Computed values

crystal & symmetry & system & functional & remark & result \\
\hline
cubic GaAs & - & defect pair of antisite As on the Ga sublattice and a H interstitial defect, spin magnetic moments of 1 and 0 μB in charge states 0 and -1, respectively & HSE06 hybrid DFT & one charge is never the lowest (negative U) & transition level above valence band (0/-1) 1.08 eV; transition level below conduction band (0/-1) 0.27 eV \\
Aurivillius-phase SrBi2Ta2O9 & Cmc21 & W on Sr's site & r²SCAN with HSE06 band edges & spin-orbit coupling matters here, and is left out; less sure for a partly filled d or f shell; the host's gap is unsure & transition level above valence band (+4/+3) 2.63 eV; transition level below conduction band (+4/+3) 1.13 eV; transition level above valence band (+3/+2) 3.08 eV; transition level below conduction band (+3/+2) 0.69 eV; transition level above valence band (+2/+1) 3.33 eV; transition level below conduction band (+2/+1) 0.44 eV \\